DFT results

- Sn4TeSeS6 (space group R3m): hybrid DFT (HSE06) m_e* 0.38 mₑ